Calculated properties

r2SCAN+rVV10 predicts that orthorhombic Ca3AlSb3 (space group Pnma) has a volumetric mass density of 4.15 g/cm³, a formation energy ΔE_cp relative to the most competing phases of -13 meV atom⁻¹ and a cohesive energy E_c of 3.70 eV/atom. Measurements on it find a density of 4.14 g/cm³ (orthorhombic, calculated from X-ray cell).
r2SCAN, against HSE06's band edges gives the Ni_i defect in orthorhombic BaTiO3 a donor depth below E_c of 0.00 eV and an energy separation between the deepest defect level and the nearest band edge of 1.00 eV.
r2SCAN meta-GGA predicts that monoclinic Mg6PdIn3 (space group P21/m) has a formation energy of -0.23 eV/atom.
r2SCAN meta-GGA predicts that tetragonal AgGaTe2 (space group I-42d) (temperature: 300) has a κ_L,c(300 K) from DFT (r2SCAN) + phonon BTE of 1.73 W/(m K). Experiment gives it a thermal conductivity of 1 W/(m K) (chalcopyrite, 300 K).
r2SCAN meta-GGA gives hexagonal CaPd2Cu3 (space group P6/mmm) a cell volume per atom of 15.9 Å3/atom.
HSE06 hybrid DFT gives orthorhombic Y2CuTe (space group Cmcm) a volumetric mass density of 5.99 g/cm³ and a formation energy ΔE_cp relative to the most competing phases of 35 meV atom⁻¹.
r2SCAN meta-GGA gives rhombohedral KCdAsO4 (space group R-3) a volumetric mass density of 4.04 g/cm³, a formation energy ΔE_cp relative to the most competing phases of -25 meV atom⁻¹ and a cohesive energy E_c of 3.91 eV/atom.
r2SCAN+rVV10 predicts that the (210) surface of Ti2Ga2Al (space group P4/m) has an E_vac − E_F of 4.40 eV.
r2SCAN meta-GGA gives tetragonal CoPt8 (space group I4/mmm) a cell volume per atom of 14.9 Å3/atom.
r2SCANh predicts that triclinic Ag16Cd8RhSi7O32 (space group P1) (remark: the magnetic order is undecided) has a total magnetic moment per atom of 0.02 μ_B/atom.
r2SCAN+rVV10 gives a (001)-oriented surface of tetragonal YbAgS2 (space group I41/amd) an E_vac − E_F of 4.94 eV.
the study of a defect (r2SCAN, against HSE06's band edges) gives the Ni_Cu defect in stannite Cu2ZnGeS4 a defect formation energy E_f (E_F at midgap, most favorable chemical potentials) of 0.63 eV.
r2SCAN+rVV10 gives a (10-10)-oriented surface of hexagonal MgCoOS (space group P63mc) a specific surface energy of 0.80 J m⁻².
r2SCAN+U+rVV10 gives monoclinic Na2Mn(SO4)2 (space group C2/c) a cell volume per atom of 11.9 Å3/atom.
HSE06 hybrid DFT gives monoclinic FePO4 (space group P21/c) a formation energy of -2.14 eV/atom. Measurements on FePO4 (heterosite, Pnma) find a formation enthalpy of -299.6 kcal/mol.
r2SCAN meta-GGA predicts that monoclinic HfSn3O8 (space group P2) has a total magnetic moment per atom of 0.00 μ_B/atom.